Calculated properties

r²SCAN with a full core hole gives an O atom (neighbours Ga at 1.91 Å (which has 4 O), Ga at 1.92 Å (4 O), In at 2.26 Å (5 O); 1.64 Å from the defect) at an O vacancy (charge +2; the missing O was bonded to 3 Ga; nearest metals Ga at 1.9 Å, Ga at 2.1 Å, Ga at 2.4 Å, Ga at 3.1 Å and In at 3.3 Å) in amorphous In-Ga mixed oxide with a molar In-to-Ga ratio of 1:2 (remark: such values missed their lab check; a learned potential made the glass) a shift in the O K-edge absorption threshold with respect to the same atom without the defect of 0.82 eV and an O K-edge absorption centroid shift relative to the same atom without the defect of -0.05 eV.
r²SCAN with a full core hole predicts that an O atom (neighbours Ga at 1.88 Å (which has 4 O), Ga at 1.93 Å (4 O), In at 2.13 Å (6 O); 1.45 Å from the defect) at an O vacancy (charge +2; the missing O was bonded to 1 In and 2 Ga; nearest metals Ga at 1.7 Å, In at 2.3 Å, Ga at 2.9 Å, Ga at 3.0 Å and In at 3.5 Å) in a-InGaZnO (In:Ga:Zn = 3:2:1) (remark: such values missed their lab check; a learned potential made the glass) has a shift in the O K-edge absorption threshold with respect to the same atom without the defect of -0.07 eV and an O K-edge absorption centroid shift relative to the same atom without the defect of -0.32 eV.
LAK with a full core hole on r²SCAN geometries predicts that an O atom (neighbours Zn at 1.85 Å (which has 3 O), Zn at 1.89 Å (4 O), Zn at 1.89 Å (4 O); 3.74 Å from the defect) at an O vacancy (charge 0; the missing O was bonded to 1 In and 3 Zn; nearest metals Zn at 1.8 Å, Zn at 1.9 Å, In at 2.2 Å, Zn at 2.8 Å and Zn at 3.4 Å) in amorphous In-Zn oxide (In:Zn = 1:3) (remark: such values missed their lab check; a learned potential made the glass) has a shift in the O K-edge absorption threshold with respect to the same atom without the defect of -0.16 eV and an O K-edge absorption centroid shift relative to the same atom without the defect of 0.08 eV.
LAK with a full core hole on r²SCAN geometries predicts that an O atom (neighbours In at 2.04 Å (which has 4 O), In at 2.07 Å (5 O), In at 2.13 Å (5 O); 2.83 Å from the defect) at an O vacancy (charge +2; the missing O was bonded to 3 In; nearest metals In at 2.3 Å, In at 2.4 Å, In at 3.3 Å, In at 3.4 Å and In at 4.0 Å) in amorphous In2O3 (remark: such values missed their lab check; a learned potential made the glass; includes a lasting rearrangement of the glass) has a shift in the O K-edge absorption threshold with respect to the same atom without the defect of 0.22 eV and an O K-edge absorption centroid shift relative to the same atom without the defect of -0.23 eV.
LAK with a full core hole on r²SCAN geometries predicts that an O atom (neighbours Ga at 1.81 Å (which has 4 O), Ga at 1.91 Å (3 O), Zn at 1.94 Å (4 O); 3.16 Å from the defect) at an O vacancy (charge 0; the missing O was bonded to 3 Ga; nearest metals Ga at 1.6 Å, Ga at 1.6 Å, Ga at 2.9 Å, Zn at 3.7 Å and Ga at 3.7 Å) in amorphous Ga-Zn mixed oxide with a molar Ga-to-Zn ratio of 5:1 (remark: such values missed their lab check; a learned potential made the glass) has a shift in the O K-edge absorption threshold with respect to the same atom without the defect of -0.66 eV and an O K-edge absorption centroid shift relative to the same atom without the defect of 0.00 eV.
r²SCAN with a full core hole predicts that an O atom (neighbours Ga at 1.83 Å (which has 4 O), Ga at 2.01 Å (5 O), Ga at 2.10 Å (5 O); 2.22 Å from the defect) at an O vacancy (charge +2; the missing O was bonded to 3 Ga; nearest metals Ga at 1.8 Å, Ga at 2.5 Å, Ga at 2.5 Å, Ga at 2.5 Å and Ga at 3.1 Å) in amorphous Ga2O3 (remark: such values missed their lab check; a learned potential made the glass; includes a lasting rearrangement of the glass) has a shift in the O K-edge absorption threshold with respect to the same atom without the defect of -0.24 eV and an O K-edge absorption centroid shift relative to the same atom without the defect of -0.56 eV.
LAK with a full core hole on r²SCAN geometries predicts that an O atom (neighbours Zn at 1.83 Å (which has 3 O), Zn at 1.96 Å (4 O), Zn at 2.02 Å (4 O), In at 2.40 Å (6 O); 2.82 Å from the defect) at an O vacancy (charge +2; the missing O was bonded to 1 Ga and 3 Zn; nearest metals Zn at 2.2 Å, Ga at 2.2 Å, Zn at 2.2 Å, Zn at 2.6 Å and Ga at 3.2 Å) in a-InGaZnO (In:Ga:Zn = 2:1:3) (remark: such values missed their lab check; a learned potential made the glass; includes a lasting rearrangement of the glass) has a shift in the O K-edge absorption threshold with respect to the same atom without the defect of -0.14 eV and an O K-edge absorption centroid shift relative to the same atom without the defect of 0.03 eV.
LAK with a full core hole on r²SCAN geometries gives an O atom (neighbours Ga at 1.89 Å (which has 4 O), Ga at 1.93 Å (4 O), Ga at 1.94 Å (4 O); 2.34 Å from the defect) at an O vacancy (charge 0; the missing O was bonded to 2 In and 2 Ga; nearest metals In at 2.0 Å, Ga at 2.0 Å, Ga at 2.4 Å, In at 2.9 Å and In at 3.4 Å) in amorphous In-Ga mixed oxide with a molar In-to-Ga ratio of 1:1 (remark: such values missed their lab check; a learned potential made the glass) a shift in the O K-edge absorption threshold with respect to the same atom without the defect of -0.15 eV and an O K-edge absorption centroid shift relative to the same atom without the defect of -0.59 eV.